Calculated properties

tetragonal rutile VO2 by EV93 => electronic density of states near the Fermi level (within about 0.4 eV) 0.509 states/eV per atom, spin polarization around the Fermi energy 97.13 %, largest local magnetic moment (spin contribution) 1.102 Bohr magnetons
TaVAl6 (P4/mmm), Ti at the Ta position (Ti_Ta), 1 out of 4 by r²SCAN => electronic density of states near the Fermi level (within about 0.4 eV) 0.247 states/eV per atom
Mn4FeAl5 (P4/mmm), neutral Mn vacancy defect (Vac_Mn) (site 2 of 2), 40-atom supercell by GGA-PBEsol (remark: doubtful) => electronic density of states near the Fermi level (within about 0.4 eV) 0.771 states/eV per atom, spin polarization around the Fermi energy -14.25 %, M_tot per cell 30.94 Bohr magnetons, largest local magnetic moment (spin contribution) 2.358 Bohr magnetons
LuAg4 (C2/m), neutral Lu vacancy defect (Vac_Lu), 30-atom supercell by GGA-PBEsol => electronic density of states near the Fermi level (within about 0.4 eV) 0.345 states/eV per atom
Fe5Al6 (Immm) by MGGAC => electronic density of states near the Fermi level (within about 0.4 eV) 0.588 states/eV per atom, spin polarization around the Fermi energy -35.67 %, largest local magnetic moment (spin contribution) 2.313 Bohr magnetons
Cd3SnS4 (P4/mmm) by HSE => electronic density of states near the Fermi level (within about 0.4 eV) 0.063 states/eV per atom
CaPdAlSi2 (I-4m2), neutral Si vacancy, 45-atom cell by SCAN+rVV10 => electronic density of states near the Fermi level (within about 0.4 eV) 0.238 states/eV per atom
Y3Pt2AuZn3 (P31m), Mn at the Pt position (Mn_Pt), 1 out of 6 by r2SCAN+rVV10 => electronic density of states near the Fermi level (within about 0.4 eV) 0.634 states/eV per atom, spin polarization around the Fermi energy -2.71 %, M_tot per cell 3.096 Bohr magnetons, largest local magnetic moment (spin contribution) 3.911 Bohr magnetons
RhPdCuAl (F-43m), neutral Rh-on-Pd antisite (Rh_Pd), 32-atom supercell by GGA-PBEsol => electronic density of states near the Fermi level (within about 0.4 eV) 0.498 states/eV per atom
Zr5Pb3O (P6_3/mcm), neutral Pb-on-Zr antisite (Pb_Zr) (17-fold site), 36-atom supercell by WC => electronic density of states near the Fermi level (within about 0.4 eV) 0.535 states/eV per atom
Hf2PdAu3 (P4mm), Ti substituting for Hf (next to 9 Au and 1 Pd), 1 in 8 by GGA-PBEsol => electronic density of states near the Fermi level (within about 0.4 eV) 0.364 states/eV per atom
Pt4Cu3 (I4/mmm), Ir at the Pt position (Ir_Pt) (site 1 of 2), 1 out of 20 by r²SCAN => electronic density of states near the Fermi level (within about 0.4 eV) 0.896 states/eV per atom
Zr7TaC4N4 (Pm) by HISS => electronic density of states near the Fermi level (within about 0.4 eV) 0.223 states/eV per atom
NbPt8 (I4/mmm) by AM05 => electronic density of states near the Fermi level (within about 0.4 eV) 0.823 states/eV per atom
Sc2Fe3Ir (R-3m) by OFR2 => electronic density of states near the Fermi level (within about 0.4 eV) 0.713 states/eV per atom, spin polarization around the Fermi energy -8.63 %, largest local magnetic moment (spin contribution) 2.366 Bohr magnetons
WPO5 (C2/c), Cl at the O position (Cl_O) (site 2 of 3), 1 out of 20 by GGA-PBEsol => electronic density of states near the Fermi level (within about 0.4 eV) 0.423 states/eV per atom
Zr2Ti4MoN7 (C2/m) by MS0 => electronic density of states near the Fermi level (within about 0.4 eV) 0.413 states/eV per atom
La6BiO12 (R-3), N substituting for O (next to 1 Bi), 1 in 24 by GGA-PBEsol => electronic density of states near the Fermi level (within about 0.4 eV) 0.741 states/eV per atom
Ta6MoC7 (C2/m), vanadium at the Ta position (site 1 of 3), 1 out of 18 by r²SCAN => electronic density of states near the Fermi level (within about 0.4 eV) 0.328 states/eV per atom
WMo2CrN4 (P3m1) by v2-sregTM (remark: doubtful: the average over energy may be far from the value at the Fermi level itself, and can even change the other way) => electronic density of states near the Fermi level (within about 0.4 eV) 0.495 states/eV per atom
HfTi5Ga6 (Immm) by r2SCAN+SOC => electronic density of states near the Fermi level (within about 0.4 eV) 0.645 states/eV per atom
PuIr2Si2 (P4/nmm), Ga at the Si position (Ga_Si) (4-fold site), 12.5% Ga substitution by GGA-PBEsol (remark: not the ground state) => electronic density of states near the Fermi level (within about 0.4 eV) 1.691 states/eV per atom, spin polarization around the Fermi energy 69.96 %, M_tot per cell 20.23 Bohr magnetons, largest local magnetic moment (spin contribution) 4.767 Bohr magnetons
VW2CN2 (P-6m2), neutral N-on-C antisite (N_C), 24-atom supercell by BLYP => electronic density of states near the Fermi level (within about 0.4 eV) 0.409 states/eV per atom
SrMg5Zn2 (Immm), Cu at the Mg position (Cu_Mg) (10-fold site), 1 out of 15 by HSE => electronic density of states near the Fermi level (within about 0.4 eV) 0.417 states/eV per atom